[r²SCAN] TaNb2WO8 (Cmm2): enthalpy of formation = -2.62 eV/atom
[GGA-PBE] YPtCu4 (F-43m): enthalpy of formation = -0.40 eV/atom
[r²SCAN] rhombohedral TaCu (R-3m) (remark: doubtful: it includes the strain energy of another functional's geometry): enthalpy of formation = 0.31 eV/atom
[GGA-PBEsol] orthorhombic CdMnO2 (Pmmm) (remark: doubtful: it includes the strain energy of another functional's geometry): enthalpy of formation = -1.10 eV/atom